Simulation summary

At the r2SCAN meta-GGA level, monoclinic RbNaAgF$_6$ (C2) shows an opposite-spin valence band edge below the VBM of 1.01 eV and an opposite-spin conduction band edge above the CBM of 0.32 eV.
According to r2SCAN+U+rVV10, triclinic KSn$_2$VF$_8$ (P$\bar{1}$) has an opposite-spin valence band edge below the VBM of 0.49 eV and an opposite-spin conduction band edge above the CBM of 0.95 eV.
At the r2SCAN+rVV10 level, rhombohedral Cs$_4$La$_3$NpS$_8$ (R$\bar{3}$m) shows an opposite-spin valence band edge below the VBM of 1.72 eV and an opposite-spin conduction band edge above the CBM of 0.11 eV.
At the r2SCAN meta-GGA level, CaPtNpO6 (P-31c) shows an opposite-spin valence band edge below the VBM of 0.03 eV and an opposite-spin conduction band edge above the CBM of 0.09 eV.
At the r2SCAN+U level, Ce(CO3)F (P-62c) shows an opposite-spin valence band edge below the VBM of 1.92 eV and an opposite-spin conduction band edge above the CBM of 0.83 eV.
According to r2SCAN meta-GGA, RbYbO2 (R-3m) has an opposite-spin valence band edge below the VBM of 0.48 eV and an opposite-spin conduction band edge above the CBM of 2.55 eV.
At the r2SCAN+U level, rhombohedral NiIrF$_6$ (R$\bar{3}$) shows an opposite-spin valence band edge below the VBM of 0.17 eV and an opposite-spin conduction band edge above the CBM of 2.39 eV.
According to r2SCAN+rVV10, orthorhombic Sr$_2$NpS$_4$ (Pbam) has an opposite-spin valence band edge below the VBM of 0.89 eV and an opposite-spin conduction band edge above the CBM of 0.95 eV.
According to r2SCAN meta-GGA, monoclinic Li$_3$CeY$_2$S$_6$ (C2/m) has an opposite-spin valence band edge below the VBM of 1.83 eV and an opposite-spin conduction band edge above the CBM of 0.07 eV.
At the r2SCAN+rVV10 level, monoclinic Tl$_2$CeNp$_2$S$_6$ (C2/m) shows an opposite-spin valence band edge below the VBM of 1.05 eV and an opposite-spin conduction band edge above the CBM of 0.78 eV.
At the r2SCAN+U level, monoclinic K$_3$NiPd$_2$O$_6$ (C2/m) shows an opposite-spin valence band edge below the VBM of 1.53 eV and an opposite-spin conduction band edge above the CBM of 0.27 eV.
According to r2SCAN+U, tetragonal CrVMoO$_6$ (P4$_2$nm) has an opposite-spin valence band edge below the VBM of 0.84 eV and an opposite-spin conduction band edge above the CBM of 1.15 eV.
At the r2SCAN meta-GGA level, Ce3PN5 (I4/mcm) shows an opposite-spin valence band edge below the VBM of 1.19 eV and an opposite-spin conduction band edge above the CBM of 0.40 eV.
According to r2SCAN meta-GGA, hexagonal Ce$_3$MgAlS$_7$ (P6$_3$) has an opposite-spin valence band edge below the VBM of 1.28 eV and an opposite-spin conduction band edge above the CBM of 0.56 eV.
At the r2SCAN+U level, orthorhombic Ga$_2$CrPuO$_8$ (Cmmm) shows an opposite-spin valence band edge below the VBM of 0.66 eV and an opposite-spin conduction band edge above the CBM of 1.39 eV.
According to r2SCAN+U, orthorhombic dysprosium manganite has an opposite-spin valence band edge below the VBM of 1.71 eV and an opposite-spin conduction band edge above the CBM of 1.90 eV.
According to r2SCAN meta-GGA, Bi4(BO3)4(O2) (P-1) has an opposite-spin valence band edge below the VBM of 0.01 eV and an opposite-spin conduction band edge above the CBM of 2.13 eV.
At the r2SCAN+U+rVV10 level, orthorhombic CrOF (Cmcm) shows an opposite-spin valence band edge below the VBM of 2.07 eV and an opposite-spin conduction band edge above the CBM of 0.92 eV.
According to r2SCAN+rVV10, triclinic AgPuH$_2$Br$_8$ (P$\bar{1}$) has an opposite-spin valence band edge below the VBM of 0.06 eV and an opposite-spin conduction band edge above the CBM of 1.77 eV.
At the r2SCAN meta-GGA level, monoclinic SnNbF$_6$ (C2/m) shows an opposite-spin valence band edge below the VBM of 2.78 eV and an opposite-spin conduction band edge above the CBM of 0.45 eV.
According to r2SCAN+U, Bi6CoO8(SO4)2 (C2) has an opposite-spin valence band edge below the VBM of 0.49 eV and an opposite-spin conduction band edge above the CBM of 0.03 eV.
According to r2SCAN+rVV10, Am2(C2O4)3·6H2O (P-1) has an opposite-spin valence band edge below the VBM of 1.62 eV and an opposite-spin conduction band edge above the CBM of 1.40 eV.
At the r2SCAN+U level, Cs4PuCl6 (Cmce) shows an opposite-spin valence band edge below the VBM of 4.97 eV and an opposite-spin conduction band edge above the CBM of 0.11 eV.
At the r2SCAN+U level, triclinic CuP$_4$O$_{11}$ (copper(II) ultraphosphate) (P$\bar{1}$) shows an opposite-spin valence band edge below the VBM of 0.11 eV and an opposite-spin conduction band edge above the CBM of 2.72 eV.
At the r2SCAN+rVV10 level, monoclinic Na$_2$Bi$_2$PaSe$_6$ (C2/m) shows an opposite-spin valence band edge below the VBM of 1.38 eV and an opposite-spin conduction band edge above the CBM of 0.02 eV.
According to r2SCAN meta-GGA, Eu4B4O11F2 (C2/c) has an opposite-spin valence band edge below the VBM of 0.42 eV and an opposite-spin conduction band edge above the CBM of 3.95 eV.
According to r2SCAN meta-GGA, tetragonal Rb$_2$NaHgF$_6$ (I4/mmm) has an opposite-spin valence band edge below the VBM of 0.23 eV and an opposite-spin conduction band edge above the CBM of 4.06 eV.
At the r2SCAN+U level, LiSr4Mo3O12 (Im-3m) shows an opposite-spin valence band edge below the VBM of 1.46 eV and an opposite-spin conduction band edge above the CBM of 0.22 eV.
At the r2SCAN+U level, MgCr2O(PO4)2 (Pnma) shows an opposite-spin valence band edge below the VBM of 1.60 eV and an opposite-spin conduction band edge above the CBM of 0.62 eV.
At the r2SCAN+U level, triclinic MgCrV(PO$_4$)$_2$F$_2$ (P1) shows an opposite-spin valence band edge below the VBM of 1.39 eV and an opposite-spin conduction band edge above the CBM of 1.29 eV.
At the r2SCAN+U level, orthorhombic Ti$_2$VO$_4$ (Fdd2) shows an opposite-spin valence band edge below the VBM of 0.10 eV and an opposite-spin conduction band edge above the CBM of 0.55 eV.
At the r2SCAN+U level, monoclinic Ag$_5$Ni$_2$F$_{12}$ (C2/m) shows an opposite-spin valence band edge below the VBM of 0.01 eV and an opposite-spin conduction band edge above the CBM of 0.04 eV.